## Zn₃MnS₄ [I4̄2m]
HSE results
calculated E_gap: 3.3 eV

## Na₆CdCl₈(100) slab [Fm3̄m]
r²SCAN results
surface energy: 0.2 J/m²

## BiU2ON [I-4m2]
r²SCAN results
largest site-resolved magnetic moment: 1.72 μ_B
μ0M: 0.47 T
magnitude of the spin polarisation P at the Fermi energy: 88 %
energetic preference for ferromagnetism over the lowest-lying alternative ordering: 18 meV per magnetic atom

## Na₃GeTaSi₃O₁₂ [Cc]
Boltzmann equation in r²SCAN results
Wigner coherence term as a fraction of the total lattice thermal conductivity at 300 K (r2SCAN, Boltzmann transport): 57.00 %
highest-to-lowest directional ratio of lattice thermal conductivity κl at 300 K obtained by solving the BTE with r2SCAN force constants: 1.25
minimum principal component of κph(300 K) from the BTE at the r²SCAN level: 1.13 W m-1 K-1
average phonon broadening relative to mode frequency at 300 K from the BTE with the r2SCAN functional: 4.90 %
Tr(κL)/3 (r2SCAN, T = 300 K): 1.26 W m-1 K-1